| crystal | space group | case | method | remark | result |
|---|---|---|---|---|---|
| Al<sub>4</sub>B<sub>4</sub>P<sub>2</sub>Sb<sub>5</sub>As | P1, no. 1 | - | PET-MAD-S 1.6 (machine-learned potential) | - | Voigt–Reuss–Hill shear modulus 44.93 GPa; VRH-averaged elastic modulus E 111.8 GPa; maximum phonon frequency at Γ (simulation cell) 569.4 cm^-1; ΔH<sub>mix</sub> relative to Al<sub>2</sub>B<sub>2</sub>PAs<sub>3</sub> (Cm) and Al<sub>2</sub>B<sub>2</sub>PSb<sub>3</sub> (Cm) 39.61 meV/atom; polycrystalline Poisson's ratio ν (Hill average) 0.244; calculated Vickers hardness (empirical relation) 6.784 GPa |
| Fr<sub>3</sub>IrF<sub>6</sub> | Fm-3m, no. 225 | neutral O<sub>i</sub>, 30-atom host supercell | PBEsol | - | net magnetic moment of the simulation cell (spin only) 2 μ_B |
| SrCu<sub>3</sub>O<sub>4</sub> | Cmmm, no. 65 | neutral Cu<sub>i</sub>, 32-atom host supercell | r2SCAN | doubtful: the moment doesn't fit the electron count, so bands are partly filled on this k-mesh | net magnetic moment of the simulation cell (spin only) 4.021 μ_B; largest on-site spin moment 0.547 μ_B |
| Mg<sub>3</sub>BN<sub>3</sub> | P6<sub>3</sub>/m, no. 176 | - | WC | - | electron band mass 0.32 m0 |